DFT results

Crystal	Space group	Case	measured	Functional	Remark	Surface energy σ [J/m²]
GaAl$_2$P$_2$As	Imm2	(010) face, 5.9 Å film	-	DFT-LDA	doubtful: it includes the strain energy of another functional's geometry	1.0
Co2Si-type Ni$_2$Ge	-	(010) face, 3.8 Å film	-	DFT (PBEsol)	-	1.8
β-Sn-type InSb	-	(100) face, 8.7 Å film	-	DFT-LDA	doubtful: it includes the strain energy of another functional's geometry	0.5
MnZnS$_2$	P4/mmm	(110) face, 9.8 Å film	-	DFT-LDA	-	0.5
MgCo$_2$	P6$_3$/mmc	(10-10) face, 4.1 Å film	-	PET-OMat-S (machine-learned potential)	-	1.6
MnZnF$_2$Cl$_2$	Cmmm	(100) face, 6.8 Å film	-	PET-OMat-S (machine-learned potential)	-	0.2
MgCd4Se5	I-4m2	(100) surface, 4.3 Å film	-	DFT (PBEsol)	-	0.3
polar orthorhombic ZrO$_2$	-	(100) face, 10.5 Å film	ZrO2 (monoclinic, P21/c): mean surface energy 2.9 J/m² (surface enthalpy, hydrated surface, averaged over facets, calorimetry on nanoparticles)	SevenNet-0+D3(BJ) (machine-learned potential)	doubtful: the cells may differ in a second way, such as a distortion that only some of them made, so their differences needn't come from the stated change	1.5